Calculated properties

Crystal, Symmetry, System, Functional, Calculated band gap [eV]
ZnCaOSe, P63mc, lattice parameters set to CaZnOS values, HSE06, 3.46